formula, space group, system, method, remark, result
reaction Ru(dmbd)(CO)3* → Ru(dmbd)(CO)2* + CO* on Al-terminated RuAl(100) precovered with 22.3 Ru per nm², -, "1.61 nm² cell, dmbd: 2,3-dimethylbutadiene", r2SCAN+rVV10//rev-vdW-DF2, the same calculation in rev-vdW-DF2 missed its lab check on clean surfaces' barriers; may include the slab's own magnetism; an adsorbed state may be short-lived; it may split as it lands; the search may have missed a lower arrangement of the layer, activation barrier from the adsorbed reactant 0.13 eV
amorphous Ga-Zn oxide (Ga:Zn = 1:5), -, "O atom (bonded to 1 Ga and 3 Zn at 1.89 to 2.46 Å), defect-free, quenched sample 4", HSE06 on r2SCAN geometries, such values missed their lab check; a learned potential made the glass, quadrupole coupling C_Q of ¹⁷O 4.17 MHz
4H-SiC, P63mc, "B on C's site next to Si on C's site, 4H polytype, charge 0, spin 1/2, on the quasi-cubic site of C and the quasi-cubic site of C, about C1 symmetry, nucleus: Si with 4 C at 1.88 to 1.89 Å, 4.78 Å from the atom with the most spin", r2SCAN on HSE06 geometries, the isotropic part lacks core polarization, isotropic ²⁹Si hyperfine coupling a -10.8 MHz; axial ²⁹Si hyperfine coupling b (A∥ = a + 2b) -1.96 MHz
zinc-blende aluminium antimonide, -, "Ge at the Al position, -1 charge state, Ge relaxes to an interstitial-like position next to the vacated site", PBEsol, "from a small supercell, whose images affect the defect strongly", on-site force constant of Ge (softest direction) 3.8 eV/Å²; on-site force constant of Ge (intermediate direction) 7.6 eV/Å²; on-site force constant of Ge (stiffest direction) 7.6 eV/Å²
the reaction RuCl2(CO)3* → RuCl(CO)3* + Cl* on Ru(0001) precovered with 3.9 CH3 per nm², -, 1.02 nm² cell, r2SCAN+rVV10//rev-vdW-DF2, the same calculation in rev-vdW-DF2 missed its lab check on clean surfaces' barriers, "energy of the transition state relative to the gas-phase reactant -4.74 eV; energy of the transition state less that on the clean surface, both relative to the gas 0.61 eV"
hydroxylated (101) face of α-cristobalite (SiO2) bearing 4.9 Q³ silanols per nm², -, "etch step (*O)Si(CH3)3 + HF(g) + H2O(g) → *OH + H2O(g) + SiF(CH3)3(g) (HF breaking the last Si-O back bond, with H2O as the proton's relay), in-plane cell area of 1.63 nm²", HSE06-D3(BJ)//r2SCAN+rVV10 with a ωB97M-V cluster correction, not checked against measurements, "co-adsorption energy of both molecules before reaction (negative if bound) -1.39 eV; reaction energy (from the separated reactants to the separated products) -0.04 eV; reaction energy (from the separated reactants to the adsorbed products, before desorption) -1.19 eV; desorption energy of both gaseous products 1.15 eV"
amorphous Ga-Zn oxide (Ga:Zn = 1:2), -, "O atom (bonded to 1 Ga and 3 Zn; 2.21 Å from the defect) at interstitial H (charge -1; as a hydroxyl; nearest metals Ga at 2.4 Å, Ga at 2.6 Å, Zn at 2.6 Å, Zn at 2.8 Å and Zn at 3.0 Å)", r2SCAN, "not checked against measurements; a learned potential made the glass; metals trap two of the electrons, and in HSE06 such forms are almost never as stable as charge +1; without the cell's charged background, about 0.2 eV higher per unit of positive charge; with the core hole its sign may differ", initial-state O 1s binding-energy shift (relative to its element's mean in the defect-free film) -0.71 eV; initial-state O 1s binding-energy shift (relative to the same atom without the defect) -0.01 eV
amorphous As2Se3 network, -, "reaction As-As + HCl → As-Cl + H-As of one molecule with one As-As bond, at one 2.53 Å bond picked for a low product, with the attacked As bonded to 2 Se and 1 As, and the leaving As to 1 Se and 2 As at angles of 85° and 95° to the bond", PBE0-D3(BJ) on r2SCAN+rVV10 geometries, "barely checked against measurements; a learned potential made the glass; probably about 0.2 eV too low, to judge by coupled cluster on molecules", transition-state energy (relative to the free gas and the empty glass) 1.46 eV; activation barrier (from the molecule's lowest state beside the bond) 1.53 eV